Simulation summary

the surface reaction RhI2* → RhI* + I* on the Si-terminated MnP-type RhSi(011) surface (axes b < a < c) was studied in rev-vdW-DF2, where its Rh-I bond length in the transition state (breaking bond) equals 3.63 Å, its absolute value of the transition-state imaginary frequency, frozen slab equals 29 cm⁻¹, its net Bader charge of the adsorbate at the transition state equals -1.19 e and its ΔE_ZPE‡ for the forward reaction equals -0.01 eV.
Within HSE06 on r²SCAN geometries, an O atom (bonded to 2 Ga and 1 Zn; 2.68 Å from the defect) at an O vacancy holding one H (charge +1; as H on metal; the missing O was bonded to 1 In, 1 Ga and 2 Zn; nearest metals Ga at 1.7 Å, Zn at 2.1 Å, Zn at 2.3 Å, In at 2.8 Å and Ga at 3.5 Å) in a-In–Ga–Zn–O with cation ratio In:Ga:Zn = 1:3:2 (remark: such values missed their lab check; a learned potential made the glass) is found to have an oxygen-17 quadrupolar coupling C_Q of 5.20 MHz.